MnTiI2Cl2 [C2/c, No. 15] by r2SCAN+U+rVV10 -> volume 29.2 Å³/atom
Sc6SnB10 [P-6m2], no spin by PBE -> calculated band gap 0.00 eV
TlPbO(NO2) [C2/m, No. 12] by PBEsol -> formation energy -0.67 eV/atom
Mn3NiN [P4/mmm] by r2SCAN -> largest atomic moment 3.40 μB, magnetisation 1.00 T, size of the spin polarisation at Fermi level 4 %, lead of parallel spins over the best other order -129 meV per magnetic atom
NiFe2S4 [Imma] by r2SCAN -> formation energy -0.54 eV/atom
Zr2VCo3 [R-3m, No. 166] by r2SCAN (remark: the magnetic order is undecided) -> net magnetic moment 0.00 μB/atom
LuVGe [I4/mmm, No. 139] by r2SCAN -> net magnetic moment 0.15 μB/atom
LaIrH6 [R-3m, No. 166] by r2SCAN -> formation energy -0.51 eV/atom